We ran HSEsol on orthorhombic WMo2Ge6(010) surface (Immm, no. 71) (8.2 Å film) (remark: doubtful: it includes the strain energy of another functional's geometry) and found that its surface energy γ is 2.0 J m⁻².
When hexagonal Co4PdNi(11-20) surface (P-6m2, no. 187) (5.1 Å film) is calculated with DFT (PBEsol), the surface energy γ is 2.5 J m⁻².
When monoclinic CuInGa3(010) surface (P2_1/m, no. 11) (7.8 Å film) is calculated with r2SCAN+SOC, the surface energy γ is 0.7 J m⁻².
We ran HSE03 on tetragonal Al2SiSe(110) surface (I-42d, no. 122) (8.0 Å film) (remark: doubtful: it includes the strain energy of another functional's geometry) and found that its surface energy γ is 0.7 J m⁻².
When orthorhombic Sc3GaO(110) surface (Cmcm, no. 63) (9.5 Å film) is calculated with DFT (r2SCAN), the surface energy γ is 1.5 J m⁻².
We ran r2SCAN+SOC on hexagonal Rh2Zn4GeSi(11-20) surface (P-6m2, no. 187) (10.2 Å film) (remark: doubtful: it includes the strain energy of another functional's geometry) and found that its surface energy γ is 1.4 J m⁻².
When trigonal PdAu3Sn6(11-20) surface (P3m1, no. 156) (4.5 Å film) is calculated with DFT (PBEsol), the surface energy γ is 0.7 J m⁻².
We ran vdW-DF-cx on orthorhombic NbNiSi(001) surface (Pnma, no. 62) (7.0 Å film) (remark: doubtful: it includes the strain energy of another functional's geometry) and found that its surface energy γ is 3.2 J m⁻².
When orthorhombic ScHfGe4(010) surface (Amm2, no. 38) (3.8 Å film) is calculated with PET-OMat-S (machine-learned potential), the surface energy γ is 1.3 J m⁻².
When tetragonal YMnFeSi2(100) surface (I-4m2, no. 119) (5.8 Å film) is calculated with DFT (LDA) (remark: doubtful: it includes the strain energy of another functional's geometry), the surface energy γ is 2.6 J m⁻².
We ran DFT (r2SCAN) on monoclinic InAl2Sb3(010) surface (Cc, no. 9) (6.7 Å film) and found that its surface energy γ is 0.6 J m⁻².
We ran r2SCAN+SOC on tetragonal Ta2WCu(110) surface (P4/mmm, no. 123) (9.2 Å film) and found that its surface energy γ is 2.7 J m⁻².
When monoclinic Ag2Cu3Al2(001) surface (C2/m, no. 12) (20.8 Å film) is calculated with MACE-MPA-0 (machine-learned potential), the surface energy γ is 0.9 J m⁻².
When tetragonal LaCoSb2(100) surface (P4/nmm, no. 129) (4.3 Å film) is calculated with PET-OMat-S (machine-learned potential), the surface energy γ is 0.6 J m⁻².
When hexagonal Sc3PtZn3Si2(10-10) surface (P-62m, no. 189) (11.3 Å film) is calculated with HSE12s (remark: doubtful: it includes the strain energy of another functional's geometry), the surface energy γ is 1.6 J m⁻².
When trigonal ZrMo2SiC4(11-20) surface (P3m1, no. 156) (6.8 Å film) is calculated with HISS+SOC (remark: doubtful: it includes the strain energy of another functional's geometry), the surface energy γ is 2.2 J m⁻².
When tetragonal Tl2PtCl4Br2(101) surface (I4/mmm, no. 139) (5.7 Å film) is calculated with DFT (PBEsol), the surface energy γ is 0.1 J m⁻².
When monoclinic InGa2AlSe6(001) surface (C2/c, no. 15) (9.8 Å film) is calculated with DFT (LDA) (remark: doubtful: it includes the strain energy of another functional's geometry), the surface energy γ is 0.4 J m⁻².
We ran DFT (r2SCAN) on orthorhombic Ca2SiS4(010) surface (Fddd, no. 70) (11.9 Å film) and found that its surface energy γ is 0.7 J m⁻².
We ran DFT (LDA) on triclinic Au3Ge2(010) surface (P-1, no. 2) (10.5 Å film) (remark: doubtful: it includes the strain energy of another functional's geometry) and found that its surface energy γ is 0.9 J m⁻².
We ran MS1 on the (100) surface of Y5SiSe4 (I4/m) (18.1 Å film) (remark: doubtful: it includes the strain energy of another functional's geometry) and found that its surface energy γ is 0.9 J m⁻².
When hexagonal Sc6RhAs2(10-10) surface (P-62m, no. 189) (19.0 Å film) is calculated with rev-vdW-DF2 (remark: doubtful: it includes the strain energy of another functional's geometry), the surface energy γ is 1.1 J m⁻².
We ran DFT (r2SCAN) on monoclinic NiCu(001) surface (C2/m, no. 12) (12.7 Å film) (remark: doubtful: it includes the strain energy of another functional's geometry) and found that its surface energy γ is 2.0 J m⁻².
We ran DFT (PBEsol) on monoclinic Sc2Mn2Ga2C(100) surface (C2/m, no. 12) (4.3 Å film) and found that its surface energy γ is 2.3 J m⁻².
When trigonal MgBe2N2(10-11) surface (P-3m1, no. 164) (11.4 Å film) is calculated with MACE-MPA-0 (machine-learned potential), the surface energy γ is 1.4 J m⁻².
When the (110) surface of Mg2AuAg (Fm-3m) (13.8 Å film) is calculated with SevenNet-l3i5 (machine-learned potential), the surface energy γ is 0.7 J m⁻².
We ran mBEEF on trigonal AgAl5(10-10) surface (P-3m1, no. 164) (7.4 Å film) (remark: doubtful: it includes the strain energy of another functional's geometry) and found that its surface energy γ is 0.8 J m⁻².
We ran hybrid DFT (HSE06) on tetragonal SrRh2Ga2(100) surface (I4/mmm, no. 139) (6.5 Å film) (remark: doubtful: it includes the strain energy of another functional's geometry) and found that its surface energy γ is 1.4 J m⁻².
We ran r2SCAN+SOC on orthorhombic CdSiN2(010) surface (Pna2_1, no. 33) (16.7 Å film) (remark: doubtful: it includes the strain energy of another functional's geometry) and found that its surface energy γ is 1.9 J m⁻².
We ran DFT (PBEsol) on tetragonal AuCu(001) surface (I4_1/amd, no. 141) (12.0 Å film) and found that its surface energy γ is 1.4 J m⁻².
When rhombohedral AuSn2Sb(11-20) surface (R-3m, no. 166) (8.4 Å film) is calculated with r2SCAN+SOC (remark: doubtful: it includes the strain energy of another functional's geometry), the surface energy γ is 0.5 J m⁻².
When the (001) surface of Sr5Sn2 (C2/c) (8.4 Å film) is calculated with DFT (PBEsol), the surface energy γ is 0.6 J m⁻².